Calculations on F_i in niobium diboride (NbB2) (P6/mmm) (under 1 bar of F2, if no compound forms) with RPBE on rescaled r2SCAN geometries (remark: not checked against measurements; the real crystal is probably full of vacancies, unlike this ideal one) yield a log10 of the fluorine solubility (atoms per host atom) at 100 °C of -56.4, a log10 of the fluorine solubility (atoms per host atom) at 400 °C of -33.3 and a log10 of the fluorine solubility (atoms per host atom) at 800 °C of -22.5.

With r2SCAN+rVV10 on rescaled r2SCAN geometries, we obtain for F_i in Ti2CN (I4_1/amd) (F takes a site of N and pushes that atom out, under 1 bar of F2, if no compound forms) (remark: not checked against measurements; the lowest interstitial has a host atom off its site, which may take a high barrier to reach; in the undisturbed crystal it would dissolve less, bind to vacancies much more strongly and perhaps move faster) a log10 of the fluorine solubility (atoms per host atom) at 100 °C of -18.8, a log10 of the fluorine solubility (atoms per host atom) at 400 °C of -12.2 and a log10 of the fluorine solubility (atoms per host atom) at 800 °C of -9.0.